Compound  Space group  Case  Method  Remark  Result
GaSe (gallium selenide)  -  atomically thin sheet, biaxially strained in plane by +1.5%  DFT (r2SCAN)  -  E(ε) − E(0) 3.897 meV per atom; mean in-plane 2D stress (positive = tensile) 1.422 N/m
ordered Ga1.5Al0.5O3  R3  +1.5% biaxial strain parallel to (0001)  PET-OMAD-S (machine-learned potential)  -  E(ε) − E(0) 5.872 meV per atom; average of the two in-plane principal stresses (tension taken as positive) 6.560 GPa
ZnFeNiO4  Imma  -1% biaxial strain parallel to (100)  CHGNet 0.3.0 (machine-learned potential)  -  E(ε) − E(0) 1.058 meV per atom; average of the two in-plane principal stresses (tension taken as positive) -1.620 GPa
ordered Sr5Ge1.5Si1.5  F222  +3% biaxial strain parallel to (100)  DFT (PBEsol)  -  E(ε) − E(0) 12.32 meV per atom; average of the two in-plane principal stresses (tension taken as positive) 2.013 GPa
HfTi5N6  C2/m  +0.8% biaxial strain in the (010) plane  PET-MAD-S 1.6 (machine-learned potential)  -  E(ε) − E(0) 1.926 meV per atom; average of the two in-plane principal stresses (tension taken as positive) 3.749 GPa
W3Ag  P2/m  -0.5% biaxial strain parallel to (001)  MACE-MPA-0 (machine-learned potential)  -  E(ε) − E(0) 0.925 meV per atom; average of the two in-plane principal stresses (tension taken as positive) -1.852 GPa
Mn2AuZn  P4/mmm  uniaxial ε_[110] = +2%, ε_⊥ = 0  SevenNet-l3i5 (machine-learned potential)  doubtful: it relaxed to a cell whose proportions differ from the given one's by over 8%  E(ε) − E(0) 2.848 meV per atom; longitudinal stress in uniaxial tension (+) or compression (−) 2.841 GPa
quartz (silica)  P3221  (0001) biaxial strain, ε_∥ = +1%, ε_⊥ = 0  non-SCC DFTB (tight binding)  -  E(ε) − E(0) 0.572 meV per atom; average of the two in-plane principal stresses (tension taken as positive) 0.733 GPa
In4PAsSb2  I-4  +1.5% biaxial strain in the (001) plane, other dimensions held  PET-OMat-S (machine-learned potential)  -  E(ε) − E(0) 4.212 meV per atom; average of the two in-plane principal stresses (tension taken as positive) 1.370 GPa
SnGe3Si2N8  Pm  +1.6% strain applied along the [100] axis  MACE-MPA-0 (machine-learned potential)  -  E(ε) − E(0) 1.414 meV per atom; longitudinal stress in uniaxial tension (+) or compression (−) 2.255 GPa
Sc2TiSiO7  Cm  -3.6% biaxial strain in the (001) plane, other dimensions held  PET-MAD-S 1.6 (machine-learned potential)  -  E(ε) − E(0) 36.85 meV per atom; average of the two in-plane principal stresses (tension taken as positive) -14.38 GPa
Fe4Co3Ni  Im-3m  uniaxial ε_[111] = +2%, ε_⊥ = 0  MEAM (force field)  -  E(ε) − E(0) 5.544 meV per atom; longitudinal stress in uniaxial tension (+) or compression (−) 7.397 GPa
KCaCO3F  P-6m2  +2% biaxial strain parallel to (0001)  DFT (r2SCAN)  -  E(ε) − E(0) 3.792 meV per atom; average of the two in-plane principal stresses (tension taken as positive) 2.402 GPa
ordered Mg0.5Zn0.5O  Pm  -0.75% biaxial strain parallel to (001)  MACE-MPA-0+D3(BJ) (machine-learned potential)  -  E(ε) − E(0) 0.734 meV per atom; average of the two in-plane principal stresses (tension taken as positive) -1.305 GPa
rock-salt LaAs  Fm-3m  -3.6% biaxial strain in the (001) plane  DFT (PBE)  -  E(ε) − E(0) 46.02 meV per atom; average of the two in-plane principal stresses (tension taken as positive) -7.535 GPa
Mg6CdZnO8  P4/mmm  +2% strain applied along the [001] axis  SevenNet-l3i5 (machine-learned potential)  -  E(ε) − E(0) 2.241 meV per atom; longitudinal stress in uniaxial tension (+) or compression (−) 3.350 GPa